| compound | system | functional | R(Mo-O) in the transition-state geometry, new bond [Å] | R(Cl-W) in the transition-state geometry, new bond [Å] | TS bond length of the Mo–Cl bond that is cleaved [Å] | νi(TS), lower bound [cm⁻¹] |
|---|---|---|---|---|---|---|
| bare WO₃(001) slab of the monoclinic polymorph | reaction MoO2Cl2 → MoO2Cl* + Cl* (dissociative adsorption), A = 1.08 nm² per surface cell | r2SCAN+rVV10 | 1.89 | 2.53 | 3.11 | 59 |